Al2SnSi3O11 in P1, no. 1 was studied in r2SCAN+rVV10, where its formation energy equals -2.81 eV/atom. Within mBEEF, ordered In0.5Ga0.5S in Pmn21, no. 31 (remark: doubtful: it includes the strain energy of another functional's geometry) is found to have a formation energy of -0.56 eV/atom. Within PET-OMat-S (machine-learned potential), VSi2C3 in P3m1, no. 156 is found to have a formation energy of -0.03 eV/atom. BeCdSn2As4 in I-4 was studied in DFT-r2SCAN, where its formation energy equals -0.21 eV/atom.